Simulation summary

Formula  Space group  Functional  Result
BiAsCr2O6  #146  rVV10+U  hole mass (harmonic mean over directions) 1.158 m_e; largest spin moment on one atom 2.970 μB
LaZn2AlAs  P4/nmm  PET-OMat-S (machine-learned potential)  formation energy -0.47 eV/atom